Simulation summary

crystal  system  theory  remark  result
amorphous In-Zn oxide (In:Zn = 5:1)  O atom (bonded to 4 In; 3.25 Å from the defect) at an O vacancy (charge 0; the missing O was bonded to 4 In; nearest metals In at 1.8 Å, In at 2.0 Å, In at 2.8 Å, In at 2.8 Å and In at 3.7 Å)  DFT (r2SCAN)  not checked against measurements; a learned potential made the glass; the structure isn't a minimum in HSE06; it may ionize in a larger cell; includes a lasting rearrangement of the glass; with the core hole its sign may differ  initial-state O 1s binding-energy shift (relative to its element's mean in the defect-free film) 0.08 eV; initial-state O 1s binding-energy shift (relative to the same atom without the defect) -0.31 eV
non-crystalline Ga2O3  interstitial H (charge +1)  DFT (r2SCAN)  not checked against measurements; a learned potential made the glass; without the cell's charged background, about 0.2 eV higher per unit of positive charge; with the core hole its sign may differ; some sites include a lasting rearrangement of the glass  initial-state O 1s binding-energy shift (averaged over the O other than a hydroxyl's within 4 Å of the defect, relative to the same atoms without it, mean over 16 sites) 0.12 eV; initial-state O 1s binding-energy shift (averaged over the O other than a hydroxyl's within 4 Å of the defect, relative to the same atoms without it, lowest of 16 sites) -0.04 eV; initial-state O 1s binding-energy shift (averaged over the O other than a hydroxyl's within 4 Å of the defect, relative to the same atoms without it, highest of 16 sites) 0.20 eV
amorphous gallium zinc oxide with an atomic Ga:Zn ratio of 1:2  O atom (bonded to 2 Ga and 1 Zn; 2.91 Å from the defect) at an O vacancy holding one H (charge +1; as H on metal; the missing O was bonded to 2 Ga and 2 Zn; nearest metals Ga at 1.7 Å, Zn at 2.5 Å, Zn at 2.7 Å, Zn at 3.4 Å and Ga at 3.6 Å)  DFT (r2SCAN)  not checked against measurements; a learned potential made the glass; includes a lasting rearrangement of the glass; without the cell's charged background, about 0.2 eV higher per unit of positive charge; with the core hole its sign may differ  initial-state O 1s binding-energy shift (relative to its element's mean in the defect-free film) 0.13 eV; initial-state O 1s binding-energy shift (relative to the same atom without the defect) -0.33 eV
non-crystalline InGaZnO4  O atom (neighbours Zn at 2.10 Å (which has 4 O), In at 2.11 Å (4 O), In at 2.28 Å (5 O), In at 2.42 Å (5 O); 2.45 Å from the defect) at an O vacancy (charge 0; the missing O was bonded to 3 In; nearest metals In at 1.7 Å, In at 1.8 Å, In at 2.1 Å, Zn at 3.1 Å and In at 3.2 Å)  DFT (r2SCAN)  not checked against measurements; a learned potential made the glass; with the core hole its sign may differ  initial-state O 1s binding-energy shift (relative to its element's mean in the defect-free film) -0.33 eV; initial-state O 1s binding-energy shift (relative to the same atom without the defect) 0.61 eV
amorphous indium gallium zinc oxide with an atomic ratio of In:Ga:Zn = 1:2:1  O atom (bonded to 3 Ga; to 3 Ga and 1 Zn without the defect; 3.93 Å from the defect) at an O vacancy holding one H (charge -1; as H on metal; the missing O was bonded to 3 Ga; nearest metals Ga at 1.4 Å, Zn at 2.0 Å, Ga at 2.3 Å, Zn at 3.0 Å and Ga at 3.2 Å)  DFT (r2SCAN)  not checked against measurements; a learned potential made the glass; metals trap two of the electrons, and in HSE06 such forms are almost never as stable as charge +1; without the cell's charged background, about 0.2 eV higher per unit of positive charge; with the core hole its sign may differ  initial-state O 1s binding-energy shift (relative to its element's mean in the defect-free film) -0.08 eV; initial-state O 1s binding-energy shift (relative to the same atom without the defect) 0.14 eV
amorphous indium gallium zinc oxide with an atomic ratio of In:Ga:Zn = 3:2:1  O atom (bonded to 2 In and 1 Ga; 3.46 Å from the defect) at an O vacancy holding two H (charge 0; as two H on metals; the missing O was bonded to 2 In, 1 Ga and 1 Zn; nearest metals Zn at 1.9 Å, Ga at 2.1 Å, In at 2.5 Å, In at 3.1 Å and In at 3.6 Å)  DFT (r2SCAN)  not checked against measurements; a learned potential made the glass; with the core hole its sign may differ  initial-state O 1s binding-energy shift (relative to its element's mean in the defect-free film) 0.58 eV; initial-state O 1s binding-energy shift (relative to the same atom without the defect) 0.05 eV
amorphous In-Ga-Zn oxide (In:Ga:Zn = 1:1:4)  O atom (bonded to 1 Ga and 2 Zn; 1.90 Å from the defect) at interstitial H (charge +1; as a hydroxyl; nearest metals Zn at 2.5 Å, Zn at 2.5 Å, Zn at 2.6 Å, Zn at 2.7 Å and Ga at 3.2 Å)  DFT (r2SCAN)  not checked against measurements; a learned potential made the glass; without the cell's charged background, about 0.2 eV higher per unit of positive charge; with the core hole its sign may differ  initial-state O 1s binding-energy shift (relative to its element's mean in the defect-free film) 0.38 eV; initial-state O 1s binding-energy shift (relative to the same atom without the defect) 0.34 eV
amorphous indium gallium oxide with an atomic In:Ga ratio of 3:1  O atom (bonded to 1 In and 2 Ga; 3.28 Å from the defect) at interstitial H (charge -1; as a hydroxyl; nearest metals In at 2.6 Å, In at 2.6 Å, In at 2.7 Å, Ga at 2.8 Å and Ga at 2.9 Å)  DFT (r2SCAN)  not checked against measurements; a learned potential made the glass; it may ionize in a larger cell; metals trap two of the electrons, and in HSE06 such forms are almost never as stable as charge +1; without the cell's charged background, about 0.2 eV higher per unit of positive charge; with the core hole its sign may differ  initial-state O 1s binding-energy shift (relative to its element's mean in the defect-free film) 0.18 eV; initial-state O 1s binding-energy shift (relative to the same atom without the defect) -0.18 eV